Calculated properties

zincblende gallium arsenide, barium on the gallium site, charge -1, Ba relaxed off the site, no free-carrier scattering, 1e20 defects/cm³, 300 K, relaxation-time approximation; r2SCAN + T-matrix and Boltzmann transport (remark: this method missed its lab check on dopants that give free carriers; the defect's scattering is probably a little low; rough, as an atom is too loosely held to be harmonic); ν at 50% cumulative κL: 2.4 THz; MFP below which phonons contribute 50% of the lattice thermal conductivity: 56 nm
wurtzite BeO [P63mc], Zn on Be's site, neutral, 1e20 defects/cm³, 300 K, relaxation-time approximation; r2SCAN + T-matrix and Boltzmann transport (remark: this method missed its lab check); ν at 50% cumulative κL: 11 THz; MFP below which phonons contribute 50% of the lattice thermal conductivity: 43 nm
3C-silicon carbide, molybdenum on the silicon site, charge +2, no free-carrier scattering, 1e20 defects/cm³, 300 K, relaxation-time approximation; r2SCAN + T-matrix and Boltzmann transport (remark: this method missed its lab check on dopants that give free carriers; the defect's scattering is probably a little low; may not be converged in the phonon mesh); ν at 50% cumulative κL: 1.9 THz; MFP below which phonons contribute 50% of the lattice thermal conductivity: 2500 nm
diamond cubic silicon [Fd-3m, No. 227], interstitial aluminum atom, charge +1, no free-carrier scattering, 1e20 defects/cm³, 300 K, relaxation-time approximation; PBEsol (partly with r2SCAN force constants) + T-matrix and Boltzmann transport (remark: the same calculation in r2SCAN missed its lab check on dopants that give free carriers; from a small supercell, whose images affect the defect strongly); ν at 50% cumulative κL: 1.6 THz; MFP below which phonons contribute 50% of the lattice thermal conductivity: 1400 nm